CaSn3I8 (space group R-3m, no. 166) by r2SCAN+rVV10 => electric field gradient (EFG) Vzz at calcium nuclei 0.20 ×10²¹ V/m², asymmetry parameter η of the Ca EFG tensor 0.00, magnitude of CQ(Ca) 0.201 MHz, highest nuclear quadrupole resonance frequency of calcium 0.043 MHz
NaSnS2 (space group R-3m) by r²SCAN => tin 5s occupation number per atom 1.6, centre of gravity of the occupied Sn 5s states with respect to the Fermi energy -6.53 eV, tin 5p occupation number per atom 1.8, sulfur 3p occupation number per atom 4.8, centre of gravity of the occupied S 3p states with respect to the Fermi energy -3.44 eV
Sm5Ru2O12 (space group C2/m, no. 12) by HSE (remark: 4f levels left out) => calculated min. direct gap 2.13 eV
inverse spinel CuGa2O4 (space group P4_122, no. 91) by r²SCAN => Ga–O nearest-neighbor distance 1.84 Å, Cu–O nearest-neighbor distance 1.97 Å
YZr4O9 (space group P1, no. 1) by r²SCAN => elastic constant C11 372 GPa, elastic constant C12 112 GPa, elastic constant C13 122 GPa, elastic constant C22 281 GPa, elastic constant C23 151 GPa, elastic constant C33 327 GPa
Ir3Ga4 (space group R-3m) by r²SCAN => ε2^inter(3 eV) 9.4, ε2^inter(5 eV) 8.5
Ni7Pd5 (space group C2/m, no. 12) by r²SCAN => ⟨q_Bader⟩(Ni) 0.20 e, ⟨q_Bader⟩(Pd) -0.27 e
EuIr4In2Ge4 (space group I-42m, no. 121) by r²SCAN => average Bader volume of Eu 19.6 Å³, average Bader volume of Ir 21.6 Å³, average Bader volume of In 19.0 Å³, average Bader volume of Ge 16.5 Å³